Computed values

Ta$_2$W$_5$ [R-3m] | WC | DOS near E$_F$ (about ±0.2 eV): 0.387 states/eV per atom
BaNiCu [P-6m2] | DFT-PBEsol | DOS near E$_F$ (about ±0.2 eV): 0.650 states/eV per atom | Fermi velocity averaged over the Fermi surface: 3.741 10⁵ m/s | G$_H$: 24.30 GPa | Young's modulus (Voigt–Reuss–Hill average): 63.56 GPa | elastic stiffness coefficient c$_{11}$: 96.45 GPa | elastic stiffness coefficient c$_{12}$: 50.14 GPa
Pt$_3$NbSe$_2$Te$_6$ [P3m1] | rVV10 | V/N: 26.1 A^3/atom
Na$_2$AgTiF$_7$ [Cm] | DFT-PBEsol | bulk modulus B: 36 GPa